The reaction [C2H3O2]* + MoO2Br2 → Br* + [C2H3O2]MoO2Br at a full inhibitor layer of acetic acid (bound by AcOH + OH* → C2H3O2* + H2O; 3.4 per nm²) on OH-terminated amorphous SiO₂ (4.1 OH nm⁻²) (1.45 nm² cell, gas at 10 Pa) was studied in transition-state theory on HSE06-D3(BJ)//r2SCAN+rVV10 (remark: not checked against measurements; a higher saddle may lie on the way; an unconfirmed saddle; one patch of a glass that a learned potential made; the slab has a lower form; with estimated vibrations), where its log10(k/s⁻¹) from the adsorbed state at 400 °C equals -1.1.
Within r2SCAN on HSE06 geometries, the complex formed by interstitial fluorine and a magnesium-for-zinc substitution in InGaZnO₄ (P2/m, #10) (Ga and Zn ordered in rows, charge 0, spin 1/2, about C1 symmetry, nucleus: F with 1 Ga at 1.85 Å and 1 Mg at 1.88 Å, part of the defect, 2.26 Å from the atom with the most spin) (remark: a lower, rearranged state exists; in a test radical the isotropic part was over 25% off the all-electron value) is found to have an isotropic ¹⁹F hyperfine coupling constant of 65.7 MHz and a ¹⁹F dipolar hyperfine coupling T (A∥ = A_iso + 2T) of 76.4 MHz.
the attack of aqueous F⁻ that breaks the Si–Si bond of the SiGe cluster model Si(GeH₃)₂(OH)-SiH₃ (3 further explicit waters, etchant at 1 mol/L, associative path) was studied in LC-ωPBE-D3(BJ)/SMD//B3LYP-D4 (remark: this method missed its lab check; in ωB97M-V/SMD it lies below a neighboring minimum, so is no barrier from that side), where its G(TS3, H transfer) − G(isolated reactants) at 25 °C equals 71.1 kJ mol⁻¹.
Al grown pseudomorphically on Au(110) (3 monolayers) was studied in r2SCAN+rVV10, where its E_vac − EF equals 4.19 eV, its closest film–substrate contact to Au, first film layer equals 2.62 Å, its net Bader charge per atom of the first layer equals 1.33 e and its magnitude of the Hirshfeld spin population N↑ − N↓ per atom in the top layer equals 0.00 Bohr magnetons.